First-principles data

Q: What does DFT-r2SCAN give for CuCo2Sn (P4/mmm) (remark: doubtful: it relaxed to a cell whose proportions differ from the given one's by over 8%)?
A: The magnetic moment is 0.79 μ_B/atom.

Task: estimate the DFT-HSE06 result for 3C-germanium carbide.
Answer: atomic volume 11.9 Å^3/atom

Task: estimate the DFT-r2SCAN result for VCrB2 (Amm2) (1 + 1 superlattice).
Answer: E_form -0.65 eV atom⁻¹

Q: What does rev-vdW-DF2 give for MnNiSeS (P-4m2) (4 + 4 superlattice) (remark: doubtful: differences from other cells or methods may come from unequal k-meshes, smearings or other settings)?
A: The average DOS within approximately ±0.4 eV of the Fermi level is 0.734 states/eV per atom.

Task: estimate the DFT-r2SCAN result for Co2 In1 Nb2 (P4/mbm, no. 127).
Answer: atomic volume 15.2 Å^3/atom

Q: What does DFT-r2SCAN give for NbWC2 (Pmm2) (1 + 1 superlattice)?
A: The atomic volume is 11.0 Å^3/atom.

Task: estimate the HSE12s result for Cu1 Ge1 Ni1 Zn2 (P2/c, no. 13) (2 + 2 superlattice).
Answer: average DOS within approximately ±0.4 eV of the Fermi level 0.206 states/eV per atom

Task: estimate the DFT-r2SCAN result for LaPdAlGa (Amm2) (1 + 1 superlattice).
Answer: calculated Eg 0.00 eV